Calculated properties

α-silicon nitride (P31c), Y_Si, substitutional on Wyckoff letter c (multiplicity 6), nitrogen coordination number 4, mean neighbour distance 1.74 Å by r2SCAN with HSE06 band edges (remark: the carriers may be the host's own; a charge may not be stable; this method missed its lab check) => lowest charge state that is stable -3 e